DFT results

crystal & space group & theory & remark & Fermi surface area summed over both spins [Å⁻²] & mean Fermi velocity [×10⁵ m/s] & density of states at the Fermi level [states/(eV atom)] \\
\hline
LuCu$_{2}$ & Imma & LAK & not checked against measurements & 27.1 & 6.04 & 0.525 \\
LuAlSi & Cmcm & TASK & not checked against measurements & 16.0 & 8.47 & 0.233 \\
C14 YOs2 & P63/mmc & DFT-PBEsol & not checked against measurements; the lattice has imaginary phonons at 295 K in one or more functionals & 31.2 & 3.51 & 1.11 \\